Calculated properties

Within HSE06, a P-for-Zr substitution in O4SiZr (No. 141) (remark: the host's gap may be too narrow; this method missed its lab check) is found to have a transition level above valence band (+1/-1) of 2.73 eV and a transition level below conduction band (+1/-1) of 3.72 eV.
Mn substituting for Sc at the Σ5 (210)[001] symmetric tilt grain boundary in L12 Al3Sc (2.68 solute atoms per nm²) was studied in PBEsol, where its magnetic moment of the Mn solute equals 2.79 μB.
P42/nmc tetragonal ZrO2, Mn on 9.38% of cation sites, compensating O vacancies on 4.69% of O sites (stress-free, one quasi-random Zr29Mn3O61 cell) was studied in HSE06 (remark: the same calculation in r2SCAN+rVV10 missed its lab check; an electronic state is unsure), where its mean static permittivity (at fixed strain) equals 39.7, its lowest principal static permittivity (at fixed strain) equals 23.5, its middle principal static permittivity (at fixed strain) equals 43.6 and its highest principal static permittivity (at fixed strain) equals 51.9.
Within PBEsol ΔSCF on r2SCAN+rVV10 geometries, a surface Ti atom (bonded to 5 N, and to S of the adsorbate; 0.1 Å below the adsorbate-free surface's top heavy atom) beside intact adsorbed EtSH on clean TiN(100) (coverage 0.86 per nm²) (remark: its lab check passed, but had no case like this; its calibration, in a metal, may not carry over) is found to have a core-level Ti 2p3/2 binding energy (from the Fermi level, calibrated to one measured line) of 454.81 eV.
Within r2SCAN on r2SCAN+rVV10 geometries, the reaction Si-C + H2O → Si-OH + H-C of one molecule with one Si-C bond in hydrogenated amorphous silicon carbonitride (SiCN:H) with 21% H (modelled as Si46N32C26H28) (at one 2.08 Å bond picked as typical, with the attacked Si bonded to 1 H, 1 N and 2 C, and the leaving C to 1 H and 3 Si at angles of 93°, 120° and 138° to the bond) (remark: the same calculation in r2SCAN+rVV10 missed its lab check on reaction energies; the glass is a bond-switching model; other bonds change too; this glass's gap and easiest reactions may be those of defects) is found to have a reaction energy (from the free gas and the empty glass, negative if favourable) of -0.96 eV.
A vacancy of O next to a vacancy of O in cubic Sc2O3 (Ia-3) (in its lowest form at each charge) was studied in HSE06 (remark: not checked against measurements), where its relaxation volume (charge 0) equals 0.0 Å³, its slope of the formation energy with tensile biaxial strain in the (001) plane (charge 0, minimum over orientations) equals -8 meV/%, its slope of the formation energy with tensile biaxial strain in the (001) plane (charge 0, maximum over orientations) equals 14 meV/%, its slope of the formation energy with tensile strain under uniaxial stress along [110] (charge 0, minimum over orientations) equals -18 meV/% and its slope of the formation energy with tensile strain under uniaxial stress along [110] (charge 0, maximum over orientations) equals 12 meV/%.
HI adsorbed on N-terminated ε-TaN(10-11) was studied in optB88-vdW//rev-vdW-DF2 (remark: the same calculation in rev-vdW-DF2 missed its lab check; some starts fell apart, so it may be short-lived), where its adsorption energy (negative if bound) equals -1.15 eV.
Within r2SCAN on r2SCAN+rVV10 geometries, one CH4 molecule in hydrogenated amorphous silicon carbide (a-SiC:H, 42 at.% H, Si40C44H60 cell) (at one cell's bottleneck, centred 1.1 Å from the nearest atom of the undisturbed glass, closest contact H to H 1.73 Å) (remark: not checked against measurements; the glass is a bond-switching model) is found to have a barrier to permeation (highest point of the easiest path through the glass, relative to the free gas) of 3.04 eV and a barrier to diffusion (highest point of the easiest path through the glass, relative to the lowest site) of 2.34 eV.
Within ωB97M-V/SMD//B3LYP-D4, H3PO4-mediated hydrolytic Si-O cleavage of SiF3-OB(OH)2 (a cluster representing borosilicate glass) in water (3 further explicit waters, etchant at 1 mol/L, associative path) (remark: this method missed its lab check; in ωB97M-V/SMD it lies below a neighboring minimum, so is no barrier from that side) is found to have a Gibbs energy of the second transition state relative to the separated reactants (H transfer, 25 °C) of 18.6 kJ/mol and a Gibbs energy of the third transition state relative to the separated reactants (H transfer, 25 °C) of 37.7 kJ/mol.
Within r2SCAN, an In atom (bonded to 6 O; 3.68 Å from the defect) at interstitial H (charge -1; as H on metal; nearest metals In at 1.9 Å, In at 2.0 Å, In at 2.9 Å, In at 3.1 Å and In at 3.1 Å) in amorphous In2O3 (a-In2O3) (remark: not checked against measurements; a learned potential made the glass; usually not the lowest form at this charge; without the cell's charged background, about 0.2 eV higher per unit of positive charge; with the core hole its sign may differ) is found to have an initial-state In 1s binding-energy shift (relative to its element's mean in the defect-free film) of -0.16 eV and an initial-state In 1s binding-energy shift (relative to the same atom without the defect) of 0.01 eV.
Within rev-vdW-DF2//r2SCAN+rVV10, SiMe3(NMe2) adsorbed on Si(111), with one Cl on each top Si atom (coverage 0.87 per nm², intact) (remark: not checked against measurements) is found to have an adsorption energy (negative if bound) of -0.44 eV.
Within r2SCAN, an O atom (bonded to 2 Ga and 1 Zn; 3.02 Å from the defect) at interstitial H (charge +1; as a hydroxyl; nearest metals Ga at 2.4 Å, Zn at 2.6 Å, Ga at 2.6 Å, Ga at 3.1 Å and Zn at 3.1 Å) in amorphous InGaZnO4 (a-InGaZnO4) (remark: not checked against measurements; a learned potential made the glass; without the cell's charged background, about 0.2 eV higher per unit of positive charge; with the core hole its sign may differ) is found to have an initial-state O 1s binding-energy shift (relative to its element's mean in the defect-free film) of 0.20 eV and an initial-state O 1s binding-energy shift (relative to the same atom without the defect) of 0.16 eV.
Within PBEsol + non-self-consistent spin-orbit coupling on rescaled r2SCAN geometries, a free-standing (110) nanofilm (thickness 0.23 nm) of Nb (No. 229) (1 atomic layer, 300 K, current along [001]) (remark: not checked against measurements) is found to have a ballistic conductance per width of 8.17 G₀/nm, a ballistic conductance per cross-sectional area of 2.72 ×10¹⁵ S/m², a ratio to the bulk's ballistic conductance per area of 1.38 and a ratio to the bulk's conductivity (at the same constant relaxation time) of 1.46.
Within ωB97X-D3(BJ), gaseous Nb(SH)4⁻ (triplet, anion of: tetrakis(sulfanyl)niobium) (remark: a ground state's spin is unsure) is found to have a Hirshfeld charge on the Nb atom of 0.36 e, a Hirshfeld charge on each sulfanyl ligand of -0.34 e, a Hirshfeld spin population on the Nb atom of 1.59 and a Hirshfeld spin population on each sulfanyl ligand of 0.10.
Within transition-state theory on HSE06-D3(BJ)//r2SCAN+rVV10, the reaction [C2H3O2]* + Ru(tmm)(CO)3 → [C2H3O2]Ru(tmm)(CO)2* + CO (Ru(tmm)(CO)3 = tricarbonyl(trimethylenemethane)ruthenium) at a full inhibitor layer of acetic acid (bound by AcOH + NH2* → C2H3O2* + NH3; 4.3 per nm²) on amorphous Si3N4 with 4.3 NH2 and 4.3 NH per nm² (1.16 nm² cell, gas at 10 Pa) (remark: not checked against measurements; an unconfirmed saddle; its edge-sharing tetrahedra may be unusually reactive; one patch of a glass that a learned potential made; the slab has a lower form; with estimated vibrations) is found to have a Arrhenius activation energy of the reaction from the adsorbed state (250 °C) of 2.00 eV, a log10 of the rate constant of the reaction from the adsorbed state in s⁻¹ (250 °C) of -5.8, a log10 of the reverse rate constant in s⁻¹ (250 °C) of 7.6 and a log10 of the reaction probability per collision (250 °C) of -17.9.
gaseous RuOF4 was studied in PBE0-D3(BJ), where its Ru-F distance (centre to ligand) equals 1.828 Å, its Ru-O distance (centre to ligand) equals 1.591 Å, its intrinsic atomic orbital charge on the central Ru equals 2.05 e and its Bader charge on the central Ru equals 2.50 e.
O migration by the interstitial mechanism in Hf (P63/mmc) was studied in PBEsol on rescaled r2SCAN geometries (remark: the same calculation in r2SCAN missed its lab check on diffusivities), where its migration barrier for diffusion in three dimensions (without zero-point energy) equals 2.19 eV and its migration barrier for diffusion in three dimensions (with zero-point energy from r2SCAN) equals 2.18 eV.
the C interstitial near the SiO2/4H-SiC(1-100) interface (0.1 Å into the amorphous SiO2 from interface 1, bonded to 1 C + 1 O + 1 Si at charge +2, bonded to 1 C + 3 Si at charge -2) was studied in HSE06 (remark: one site in one model; a metastable level; includes a wider rearrangement of the stack; this method missed its lab check), where its transition level above valence band of 4H-SiC (+1/0) equals 0.84 eV, its transition level below conduction band of 4H-SiC (+1/0) equals 2.30 eV, its transition level above valence band of amorphous SiO2 (+1/0) equals 2.99 eV and its transition level below conduction band of amorphous SiO2 (+1/0) equals 4.48 eV.
Within ωB97X-D3(BJ), gaseous Fe(C4H6)(CO)⁺ (quartet, cation of: (butadiene)(carbonyl)iron) is found to have a shortest Fe-C distance (center to ligand) of 1.956 Å, a longest Fe-C distance (center to ligand) of 2.270 Å and a C-Fe-C4H6 angle of 151 degrees.
Si on Al's site in alpha-Al2O3 (R-3c) (charge 0, spin 1/2, about C3 symmetry, nucleus: Al with 6 O at 1.92 Å, 2.81 Å from the atom with the most spin) was studied in r2SCAN on HSE06 geometries (remark: this charge is never the stable one; the isotropic part lacks core polarization), where its isotropic ²⁷Al hyperfine coupling a equals -11.2 MHz and its axial ²⁷Al hyperfine coupling b (A∥ = a + 2b) equals 0.72 MHz.
Within r2SCAN on r2SCAN+rVV10 geometries, reacted F2 (split into 2 × F (on Cu)) on clean Cu(111) (coverage 1.14 per nm²) (remark: other products may be lower) is found to have a work function with the adsorbate of 5.25 eV.
A C atom (in CHO; bonded to H and O, and to Ir of the surface) of reacted HCHO (split into CHO (on Ir) and H (on Ir)) on bare Ir(111) (coverage 0.98 per nm²) was studied in r2SCAN ΔSCF on r2SCAN+rVV10 geometries (remark: not checked against measurements; other products may be lower), where its core-level C 1s binding-energy shift (relative to C bonded to 2 H and O in gaseous HCHO, after adding the adsorbate-free surface's work function) equals -3.89 eV, its initial-state part of the C 1s shift (relative to C bonded to 2 H and O in gaseous HCHO, after adding the adsorbate-free surface's work function) equals 1.08 eV and its final-state (screening) part of the C 1s shift (relative to C bonded to 2 H and O in gaseous HCHO, after adding the adsorbate-free surface's work function) equals -4.97 eV.
Within DD-RSH-CAM, interstitial Al in alpha-NbO2 (No. 88) (remark: this charge state isn't settled) is found to have a distance from the Al atom to its nearest neighbour, O (charge +3) of 1.77 Å and a distance from the Al atom to its nearest neighbour, O (charge +2) of 1.77 Å.
Within ωB97X-D3(BJ), gaseous ZnH(OEt) (name: ethoxohydridozinc) is found to have a Zn-H distance (center to ligand) of 1.514 Å, a Zn-O distance of 1.776 Å and a H-Zn-O angle of 175 degrees.
The initial uptake of (2,4-dimethylpentadienyl)(ethylcyclopentadienyl)ruthenium after the inhibitor 3-hexyne (100 Pa; a full layer wherever it stays) on bare TiN(100) versus amorphous SiO2 with 4.1 OH per nm² (precursor at 10 Pa) was studied in transition-state theory on optB88-vdW//r2SCAN+rVV10 (no better than guessing on published processes) (remark: r2SCAN+rVV10 missed its lab check on sticking probabilities; first steps on ideal surfaces, not a film's selectivity; one patch of a glass that a learned potential made; the limits are for a further step that takes 1 s or no time; the slab has a lower form; this approach missed its lab check on selectivity; uptake on SiO2 is rough; uptake on TiN(100) is rough), where its lower limit of log10 of the uptake rate on TiN(100) over that on SiO2 (150 °C) equals -54.6 and its upper limit of log10 of the uptake rate on TiN(100) over that on SiO2 (150 °C) equals -50.4.
the CH2C(O)O/Pt(111) adsorption system was studied in optB88-vdW//rev-vdW-DF2 (remark: the same calculation in rev-vdW-DF2 missed its lab check), where its formation energy (against CH4(g), H2O(g) and H2(g)) equals 2.96 eV.
Within rev-vdW-DF2 on r2SCAN+rVV10 geometries, the reaction Si-C + HF → Si-F + H-C of one molecule with one Si-C bond in non-crystalline SiOCN with 11 atom % H (represented by Si40O40N18C10H14) (at one 1.88 Å bond picked as typical, with the attacked Si bonded to 2 O, 1 N and 1 C, and the leaving C to 2 H and 2 Si at angles of 106°, 106° and 129° to the bond) (remark: barely checked against measurements; the glass is a bond-switching model; probably about 0.2 eV too low, to judge by coupled cluster on molecules) is found to have a transition-state energy (relative to the free gas and the empty glass) of 1.55 eV and an activation barrier (from the molecule's lowest state beside the bond) of 1.87 eV.
A C atom (in CF; bonded to F, and to 4 Mo of the surface) of reacted CF2 (split into CF (on Mo) and F (on Mo)) on bare Mo(110) (coverage 0.89 per nm²) was studied in r2SCAN on r2SCAN+rVV10 geometries (remark: other products may be lower), where its Bader charge of C (ground state) equals -0.33 e, its Bader charge of C (with the core hole, counting its charge) equals -0.69 e and its adsorbate's gain of Bader electrons with the core hole (which overstates the charge transfer) equals 1.08.
Within rev-vdW-DF2, decomposition of adsorbed CHCHC(O)CHCCHC to adsorbed CCHCCHCO and adsorbed C2H2 on the Ni(111) surface (remark: not checked against measurements) is found to have a reaction energy (each species adsorbed separately) of -0.36 eV.
Within PBE0-D3(BJ)//ωB97X-D3(BJ), dissociative ionization of gaseous CF3SO3H by electron impact to give SO2(OH) + CF3⁺ + 2 e⁻ (parent molecule: trifluoromethanesulfonic acid) (remark: not checked against measurements) is found to have a thermochemical threshold energy at 0 K of 11.80 eV.
Within HISS, missing O atom with N added, near the boundary of amorphous SiO2 on amorphous InGaZnO4 (model 2) (5.7 Å into the amorphous SiO2 from interface 1) (remark: one site in one model; the same calculation in HSE06 missed its lab check) is found to have a transition level above valence band of amorphous InGaZnO4 (+1/0) of 0.72 eV and a transition level above valence band of amorphous InGaZnO4 (0/-1) of 3.12 eV.
the Na-Cd-Pb compound Na2CdPb (No. 216) (r2SCAN structure) was studied in PBEsol, where its product ρλ of resistivity and mean free path (constant mean free path) equals 39.1 ×10⁻¹⁶ Ω m².